First-principles data

We ran MACE-MPA-0 (machine-learned potential) on Ti4CoHg (P4/mmm) and found that its lowest zone-centre optic mode frequency (negative when imaginary) is 60.57 cm⁻¹.
When B3AlNP3 (Amm2) is calculated with DFT (PBEsol), the lowest zone-centre optic mode frequency (negative when imaginary) is 160.1 cm⁻¹.
When K2SiS3 (C2/m) is calculated with SG4, the lowest zone-centre optic mode frequency (negative when imaginary) is 39.36 cm⁻¹.
When Cs2US4 (I4/mmm) is calculated with hybrid DFT (HSE06), the lowest zone-centre optic mode frequency (negative when imaginary) is 49.92 cm⁻¹.
When an ultrathin sheet of B2NSb (in-plane ε_xx = ε_yy = +0.75%) is calculated with PET-MAD-S 1.6 (machine-learned potential), the lowest zone-centre optic mode frequency (negative when imaginary) is 133.3 cm⁻¹.
We ran PET-OMAD-S (machine-learned potential) on Ta4ZnTlC2 (P-6m2) and found that its lowest zone-centre optic mode frequency (negative when imaginary) is 47.40 cm⁻¹.
We ran HSE12 on MgSc2Fe intermetallic (P4/mmm) and found that its lowest zone-centre optic mode frequency (negative when imaginary) is 171.8 cm⁻¹.
We ran LDA+SOC on Cs2AgAuSe2 (cesium silver gold selenide) (P-6m2) and found that its lowest zone-centre optic mode frequency (negative when imaginary) is 38.46 cm⁻¹.
We ran MACE-MPA-0 (machine-learned potential) on CsCaI3 (cesium calcium iodide) (Cmcm) and found that its lowest zone-centre optic mode frequency (negative when imaginary) is 29.24 cm⁻¹.
When alpha-NbO2 (I4_1/a) (shear strain of +3.6% between the [001] and [110] directions) is calculated with DFT (PBEsol), the lowest zone-centre optic mode frequency (negative when imaginary) is 67.16 cm⁻¹.
When Mn3Cu2Cd3 (Immm) is calculated with PET-OMat-S (machine-learned potential), the lowest zone-centre optic mode frequency (negative when imaginary) is 76.17 cm⁻¹.
We ran PET-OMat-S (machine-learned potential) on PtCo4 intermetallic (I4/m) and found that its lowest zone-centre optic mode frequency (negative when imaginary) is 145.9 cm⁻¹.
When SrCaLu4O8 (strontium calcium lutetium oxide) (Amm2) is calculated with SevenNet-l3i5 (machine-learned potential), the lowest zone-centre optic mode frequency (negative when imaginary) is 38.52 cm⁻¹.
When Re3TiS4Te4 (R3m) is calculated with MACE-MPA-0 (machine-learned potential), the lowest zone-centre optic mode frequency (negative when imaginary) is 70.67 cm⁻¹.
We ran PET-OMat-S (machine-learned potential) on Nb6V intermetallic (C2/m) and found that its lowest zone-centre optic mode frequency (negative when imaginary) is 86.63 cm⁻¹.
When Zr2AlB (zirconium aluminum boride) (R-3m) is calculated with MACE-MPA-0 (machine-learned potential), the lowest zone-centre optic mode frequency (negative when imaginary) is 134.5 cm⁻¹.